First-principles data

bare Ge(100), with buckled dimers (p(2×2)), surface Ge atom (bonded to 3 Ge, and to Si of the adsorbate; 0.5 Å below the adsorbate-free surface's top heavy atom; one of 2 alike) beside the adsorbed product of the step Si2Cl6 → SiCl3* + SiCl3* (SiCl3 = trichlorosilyl), coverage 0.78 per nm² | PBEsol ΔSCF on r2SCAN+rVV10 geometries (remark: its lab check passed, but had no case like this; a 3p hole stands in for the 3d one; the product may have lower forms) | core-level Ge 3d5/2 binding energy (from the vacuum level of the adsorbate-free surface, calibrated to one measured line) 33.87 eV | core-level Ge 3d5/2 binding-energy shift (relative to the substrate's own line) 0.05 eV